crystal  system  theory  remark  initial-state adsorption energy E_ads (negative values indicate binding) [eV]  reaction energy ΔE = E(separated products) − E(separated reactants) [eV]
SnF4(001)  ligand transfer F* + HCl → Cl* + HF, which hands Cl to a top Sn atom (originally bonded to 6 F), 1.65 nm² cell  RPBE//r2SCAN+rVV10  not checked against measurements  0.18  -0.20